DFT results

optB88-vdW//r2SCAN+rVV10 gives a full inhibitor layer of methoxytrimethylsilane (bound by SiMe3(OMe) → SiC4H11O* + ½ H2) on bare Cu(111) surface (1.48 nm² supercell, coverage of 2.7 molecules/nm²) (remark: r2SCAN+rVV10 missed its lab check on layers' densities and losses; the full layer is bonded otherwise than a lone molecule; the full layer is unfavourable at 200 °C and 100 Pa; this layer may not form) a mean reaction energy, ΔE_rxn, per molecule of 0.09 eV and an adsorption reaction energy of the weakest-bound molecule in the layer (negative = exothermic) of 0.03 eV.
hybrid DFT (HSE06) predicts that Si on Y's site next to a vacancy of Y in cubic Y2O3 [Ia-3] (in the lowest form on its migration path) (remark: a rival form or path lies close; not checked against measurements) has a relaxation volume in charge state -2 with the Fermi level at the valence band maximum of 2.7 Å³ and a relaxation volume for q = -2, E_F at the CBM of -6.5 Å³.
optB88-vdW//r2SCAN+rVV10 gives the reaction C6H5S* + H2 → PhSH + H* at a full inhibitor layer of benzenethiol (bound by PhSH + NH2* → C6H5S* + NH3; 3.4 per nm²) on NH2/NH-terminated amorphous Si3N4 (4.3 NH2/nm², 4.3 NH/nm²) (cell footprint 1.16 nm²) (remark: r2SCAN+rVV10 missed its lab check on layers' densities and losses; its edge-sharing tetrahedra may be unusually reactive; one patch of a glass that a learned potential made; the slab has a lower form) a ΔE‡ (from the adsorbed state) of 2.21 eV, an energy of the transition state with respect to the separated reactants of 2.12 eV, a ΔE, separated reactants → adsorbed products of 0.25 eV, a reaction energy to the fully separated products, referenced to the separated reactants of 1.20 eV and a by-product desorption energy of 0.95 eV.
ωB97M(2)//PBE0-D3(BJ) predicts that the gas-phase reaction Sn(NMe2)(OH)3 → Sn(OH)3 + NMe2 (remark: not checked against measurements) has a bond dissociation enthalpy at 298 K of 256.4 kJ/mol.
RPBE at r2SCAN's lattice predicts that interstitial B (B_i) in 4H-SiC [P6_3mc, #186] (4H polytype, charge state +3, C_3v symmetry) has a mean separation of the defect's boron atom from 4 neighbouring carbon atoms of 1.747 Å.
r2SCAN with HSE06 band edges gives Ta incorporated on the Nb sublattice (Ta_Nb) in trigonal LiNbO3 (remark: spin-orbit coupling matters here, and is left out; less sure for a partly filled d or f shell; the carriers may be the host's own; a charge may not be stable; the host's gap is unsure) a (4+/0) transition level above the valence band of 0.97 eV and a (4+/0) transition level below the conduction band of 4.06 eV.
RPBE//r2SCAN+rVV10 gives the etch step *AlF2 + *O + HF(g) + H2O(g) → *AlF2-F + *O-H + H2O(g) (HF splitting its H-F bond over AlF2 and O, with H2O as the proton's relay) on amorphous Al2O3 surface with 7.2 fluorine atoms per square nanometer (starting bonds around the site's Al atom, in Å: r(Al–F) = 1.65 and 1.72, r(Al–O) = 1.79 and 1.82, lateral cell area 1.11 nm²) (remark: not checked against measurements; a better way to the gas may need less; one patch of a glass that a learned potential made; one site of one small amorphous model; other bonds change too; the surface is metastable, as it has a lower form) a desorption energy of the gas-phase product of 0.16 eV.
r2SCAN+rVV10 gives one H2 molecule in FSG (SiOF) with 7 at.% F (modeled as Si36F8O68) (remark: not checked against measurements; the glass is a bond-switching model) an activation energy for permeation, from the gas phase to the top of the easiest path through the glass (median of 5 cells) of 0.19 eV, an activation energy for permeation with ZPE correction (peak of the most favourable route through the glass, measured from the free gas, median across 5 cells) of 0.29 eV, a diffusion energy barrier ΔE_diff (top of the easiest pathway through the glass, with the lowest-energy site as zero), median value for 5 cells of 0.31 eV and a diffusion barrier height ΔE‡ + ΔZPE (highest point of the easiest path through the glass minus the lowest site, median of 5 cells) of 0.37 eV.
r2SCAN-D4/SMD//B3LYP-D4 gives the aqueous Ga(OH)2(H2O)-SbH2 + OH⁻ reaction (Ga–Sb cleavage, GaSb cluster model) (with 3 extra water molecules treated explicitly, 1 mol L⁻¹ etchant, via hydrolysis) (remark: this method missed its lab check; includes the metal's uptake of water; the metal may hold too few waters) a free energy of the pre-reaction complex with respect to the isolated reactants at 25 °C of -53.7 kJ/mol, a relative Gibbs free energy of TS1 (Ga-O bond making, Ga-Sb bond breaking, 25 °C, separated reactants = 0) of 21.5 kJ/mol, a Gibbs energy of the intermediate relative to the separated reactants (with the bond broken and no new group other than water on the metal, 25 °C) of 7.7 kJ/mol, a relative Gibbs energy of TS2 (hydrogen transfer, 25 °C, separated reactants as zero) of 10.6 kJ/mol and a relative Gibbs energy of the post-reaction complex (25 °C, separated reactants as zero) of -45.6 kJ/mol.
r2SCAN+rVV10//rev-vdW-DF2 gives the surface step BHOC(CH3)(CHC(CH3)(O))* → BOC(CH3)(CHC(CH3)(O))* + H* on the Ni(111) surface (remark: not checked against measurements) an energy of reaction with all species adsorbed separately of -0.03 eV.
ωB97M-V/SMD//B3LYP-D4 with no outer waters predicts that the aqueous conversion of [Cu(C7H5O2)(H2O)5]⁺ (octahedral, doublet, ligand bound by 1 carboxyl O) to [Cu(C7H5O2)(H2O)3]⁺ (square pyramidal, doublet, ligand bound by 2 carboxyl O) (balanced by liquid water; ligand, in any protonation state: benzoate) (remark: not checked against measurements) has a standard Gibbs energy change at 25 °C of 4.2 kJ/mol.
LAK on r2SCAN geometries gives a Ga atom (bonded to 4 O; 3.91 Å from the defect) at an O vacancy holding two H (charge 0; as two H on metals; the missing O was bonded to 4 In; nearest metals In at 1.9 Å, In at 2.2 Å, In at 2.4 Å, In at 2.4 Å and Ga at 3.4 Å) in amorphous mixed oxide of indium, gallium and zinc in the atomic proportions 3:1:2 (remark: such values missed their lab check; a learned potential made the glass) a C_Q (e²qQ/h) of ⁷¹Ga of 20.2 MHz.